Q: What does HSE06 on r2SCAN geometries give for an O atom (bonded to 3 In; 3.11 Å from the defect) at interstitial H (charge -1; as H on metal; nearest metals Zn at 1.7 Å, Zn at 2.0 Å, In at 2.4 Å, In at 2.8 Å and Ga at 3.6 Å) in amorphous mixed oxide of indium, gallium and zinc in the atomic proportions 2:3:1 (remark: such values missed their lab check; a learned potential made the glass; usually not the lowest form at this charge; includes a lasting rearrangement of the glass)?
A: The ¹⁷O quadrupolar coupling constant C_Q is 4.28 MHz.

Task: estimate the HSE06 ΔSCF on r2SCAN geometries result for Al on Y's site next to F on O's site in cubic Y2O3 in Ia-3 (charge +1, on the Y site with 6 O at 2.25 to 2.33 Å, atom: F with 3 Y at 2.25 to 2.31 Å, 3 O at 2.77 to 2.86 Å and 1 Al at 2.91 Å, part of the defect) (remark: such values missed their lab check, which had only other elements).
Answer: F 1s binding energy minus that of fluorine substituting for oxygen in charge state +1 -0.50 eV